Task: estimate the r2SCAN+rVV10 result for CaSn4Se5 (#166).
Answer: mass density 5.61 g/cm^3, atomization energy per atom 3.75 eV/atom and Fermi-level density of states 0.001 per eV per atom

Q: What does r²SCAN give for Na4YSb3Se8 (#166)?
A: The mass density is 4.73 g/cm^3, the energy relative to the most stable decomposition products is 25 meV atom⁻¹ and the atomization energy per atom is 3.31 eV/atom.

Q: What does r²SCAN give for Mg2AlTaN4 (#7)?
A: The mass density is 5.24 g/cm^3, the energy relative to the most stable decomposition products is 38 meV atom⁻¹ and the atomization energy per atom is 5.63 eV/atom.

Q: What does r2SCAN+rVV10 give for BiSeCl (#62)?
A: The mass density is 6.42 g/cm^3, the energy relative to the most stable decomposition products is 8 meV atom⁻¹ and the atomization energy per atom is 3.00 eV/atom.

Q: What does r²SCAN give for AgGaTeS (Cc)?
A: The mass density is 5.43 g/cm^3, the energy relative to the most stable decomposition products is 29 meV atom⁻¹ and the atomization energy per atom is 3.19 eV/atom.

Task: estimate the r²SCAN result for RbMo3Te3 (#176).
Answer: mass density 6.25 g/cm^3 and energy relative to the most stable decomposition products -77 meV atom⁻¹

Q: What does r²SCAN give for HfTa2N2 (P63/mmc)?
A: The mass density is 14.93 g/cm^3, the atomization energy per atom is 7.66 eV/atom and the Fermi-level density of states is 0.222 per eV per atom.

Q: What does rev-vdW-DF2 give for TaON (#29)?
A: The mass density is 11.17 g/cm^3 and the energy relative to the most stable decomposition products is 55 meV atom⁻¹.

Task: estimate the r²SCAN result for LaOs3IrSb12 (#148).
Answer: mass density 9.57 g/cm^3, energy relative to the most stable decomposition products -18 meV atom⁻¹ and atomization energy per atom 4.23 eV/atom

Q: What does r²SCAN give for HfNb3 (#225)?
A: The mass density is 10.05 g/cm^3, the energy relative to the most stable decomposition products is 81 meV atom⁻¹, the atomization energy per atom is 6.33 eV/atom and the Fermi-level density of states is 1.72 per eV per atom.

Q: What does r2SCAN+rVV10 give for Ca2Y3Te4Cl2 (P-3m1)?
A: The mass density is 4.91 g/cm^3, the energy relative to the most stable decomposition products is 41 meV atom⁻¹, the atomization energy per atom is 4.67 eV/atom and the Fermi-level density of states is 0.40 per eV per atom.

Q: What does r²SCAN give for CsRbCa2H6 (#225)?
A: The mass density is 2.67 g/cm^3, the energy relative to the most stable decomposition products is 9 meV atom⁻¹ and the atomization energy per atom is 2.47 eV/atom.

Q: What does r²SCAN give for Ti2NbCN2 (#186)?
A: The mass density is 6.27 g/cm^3, the energy relative to the most stable decomposition products is 52 meV atom⁻¹, the atomization energy per atom is 6.96 eV/atom and the Fermi-level density of states is 0.31 per eV per atom.

Q: What does r²SCAN give for Li2Ba4SrGa2P4H2S2 (#7)?
A: The mass density is 3.93 g/cm^3, the energy relative to the most stable decomposition products is 42 meV atom⁻¹ and the atomization energy per atom is 3.74 eV/atom.

Task: estimate the HSE06 result for KNa8V3O3S9 (#4).
Answer: mass density 2.23 g/cm^3 and energy relative to the most stable decomposition products 9 meV atom⁻¹

As measured, LaScO3 (perovskite, Pnma) has a density of 5.786 g/cm³ (from unit-cell volume).
Task: estimate the r²SCAN result for LaScO3 (#74).
Answer: mass density 5.79 g/cm^3, energy relative to the most stable decomposition products 16 meV atom⁻¹ and atomization energy per atom 7.11 eV/atom

Measurements on SrO2 (tetragonal, I4/mmm) find a density of 4.78 g/cm³ (298 K).
Task: estimate the r²SCAN result for SrO2 (Immm).
Answer: mass density 4.36 g/cm^3, energy relative to the most stable decomposition products 23 meV atom⁻¹ and atomization energy per atom 4.57 eV/atom

Q: What does r2SCAN+rVV10 give for calcite-type GaBO3?
A: The mass density is 5.02 g/cm^3, the energy relative to the most stable decomposition products is -40 meV atom⁻¹ and the atomization energy per atom is 5.98 eV/atom.

Task: estimate the r2SCAN+D4 result for Sb2Te2S (#166).
Answer: mass density 5.84 g/cm^3 and energy relative to the most stable decomposition products 3 meV atom⁻¹

Q: What does r2SCAN+U give for CoBO3 (#167)?
A: The mass density is 4.99 g/cm^3 and the energy relative to the most stable decomposition products is 49 meV atom⁻¹.

Q: What does r²SCAN give for beta-KSiH3 (#62)?
A: The mass density is 1.46 g/cm^3, the energy relative to the most stable decomposition products is 40 meV atom⁻¹ and the atomization energy per atom is 2.69 eV/atom.

Task: estimate the r²SCAN result for KNa2Pb3Mg3In3Se12 (Imma).
Answer: mass density 5.77 g/cm^3, energy relative to the most stable decomposition products 66 meV atom⁻¹ and atomization energy per atom 3.25 eV/atom

Q: What does r2SCAN+U give for La3Ni2O7 (#11)?
A: The mass density is 7.06 g/cm^3.

Q: What does r²SCAN give for Ni3BeB2 (#42)?
A: The mass density is 7.01 g/cm^3, the atomization energy per atom is 5.33 eV/atom and the Fermi-level density of states is 0.335 per eV per atom.